Computed values

We ran r2SCAN+U on CrMoO6V (No. 102) and found that its magnetic moment is 0.56 μB/atom. We ran r2SCAN+rVV10 on K3P2 (No. 15) and found that its magnetic moment is 0.20 μB/atom.